First-principles data

| Crystal | Space group | Case | Method | Remark | E_vac − E_CBM [eV] |
|---|---|---|---|---|---|
| clinopyroxene NaFeGe2O6 (001) | - | 7.9 Å film | r²SCAN | not the ground state | 6.42 |
| CaPb4S5 | Immm | (001) surface, 10.4 Å film | HSE | - | 3.42 |
| RbAmO2F2 (11-20) | R-3m | 4.2 Å film | GGA-PBEsol | - | 3.36 |
| K3InBr4 (100) | I4/mmm | 9.8 Å film | r²SCAN+D3(BJ)-ATM | - | 1.78 |
| In2PAs (010) | Cm | 4.2 Å film | r²SCAN+D3(BJ)-ATM | - | 3.48 |
| InSbTe3 | Pnma | nanosheet, 4 layers | HSE06+D3(BJ) | - | 4.29 |
| calcium hexafluorotitanate (CaTiF6) | - | (001) thin film, about 8 Å thick | HSE12s | - | 4.21 |
| BaI2O6 | C2/c | (010) surface, 7.9 Å film | HSE | - | 2.44 |
| Bi2Te2Se (010) | P21/m | 8.7 Å film | GGA-PBEsol | doubtful: the cells may differ in a second way, such as a distortion that only some of them made, so their differences needn't come from the stated change | 4.73 |
| VNbO4 (110) | C2/m | 7.3 Å film | r²SCAN+D3(BJ)-ATM | - | 4.23 |
| In2S2Se (001) | C2/c | 11.9 Å film | GGA-PBEsol | - | 5.49 |
| BaMg2Bi2 (101) | I4/mmm | 17.6 Å film | HISS | - | 3.64 |
| WMoS4 | Cmm2 | nanosheet, 2 layers | LDA | - | 4.37 |
| Mg2Zn3Se4Te (11-20) | R3m | 4.1 Å film | SOGGA | - | 3.28 |
| In2PBi (110) | I-42d | 4.5 Å film | r²SCAN | - | 3.46 |
| Cd3ZnS3Se | Cm | (010) surface, 4.1 Å film | GGA-PBEsol | - | 3.68 |